Simulation summary

Task: estimate the HSEsol result for a (110)-oriented surface of BaScAuTe$_3$ (Cmcm, orthorhombic) (film thickness 4.2 Å) (remark: doubtful: the cells may differ in a second way, such as a distortion that only some of them made, so their differences needn't come from the stated change).
Answer: calculated direct band gap 1.245 eV

Task: estimate the r2SCAN+D3(BJ)+SOC result for a sheet of Pt$_2$S$_3$Se (Cm, monoclinic) (layer count 2).
Answer: calculated direct band gap 1.311 eV

Q: What does rVV10 give for a sheet of Hf$_4$ZrS$_4$Se$_6$ (Cm, monoclinic) (1L)?
A: The calculated direct band gap is 0.718 eV.

Task: estimate the PBEsol result for a (100)-oriented surface of RbAg$_2$Cl$_3$ (Immm, orthorhombic) (film thickness 8.5 Å).
Answer: calculated direct band gap 2.444 eV

Task: estimate the HSE12s result for a (010)-oriented surface of Ti$_2$Te$_3$ (C2/m, monoclinic) (film thickness 5.6 Å) (remark: doubtful).
Answer: calculated direct band gap 0.225 eV

Q: What does HSE06 give for a (110)-oriented surface of In$_2$SbBi (I$\bar{4}$2d, tetragonal) (film thickness 9.4 Å)?
A: The calculated direct band gap is 0.897 eV.

Task: estimate the HSE06 result for a (100)-oriented surface of Ag$_5$F$_3$Br$_2$ (C2/m, monoclinic) (film thickness 20.6 Å).
Answer: calculated direct band gap 1.241 eV

Q: What does HSEsol give for the (11-20) surface of Al2PSb (R3m) (10.3 Å film)?
A: The calculated direct band gap is 1.420 eV.